DFT results

With Meep, on r2SCAN, we obtain for Gd2Co7-type Ni7Pr2 a photomask dense-line image contrast of 92.9 % and a best focus (BF) difference between two pitches on the photomask of 12.5 nm. Calculations on Hf2Na6O7 (#15) with r2SCAN yield a net magnetization of 0.0 μB/atom.